Simulation summary

harmonic transition-state theory on RPBE//rev-vdW-DF2 gives the reaction RhCl(CO)2* + BH2* → Rh(CO)2* + BH2Cl* on Rh(111) a log10 of the forward rate constant in s⁻¹ (200 °C, per site at unit coverages) of 5.2, a log10 of the forward rate constant in s⁻¹ (300 °C, per site at unit coverages) of 6.5, a log10 of the forward rate constant in s⁻¹ (400 °C, per site at unit coverages) of 7.3 and a log10 of the backward rate constant in s⁻¹ (300 °C, per site at unit coverages) of 8.5.

harmonic transition-state theory on r2SCAN+rVV10//rev-vdW-DF2 predicts that the dissociation of adsorbed SiF into adsorbed F and Si on Si-terminated tetragonal MoSi₂(112) (remark: the same calculation in rev-vdW-DF2 missed its lab check on barriers; the surface itself rearranges) has a log10 of the forward rate constant in s⁻¹ (200 °C) of 3.6, a log10 of the forward rate constant in s⁻¹ (300 °C) of 5.3, a log10 of the forward rate constant in s⁻¹ (400 °C) of 6.4 and a log10 of the backward rate constant in s⁻¹ (300 °C, per site at unit coverages) of -0.2.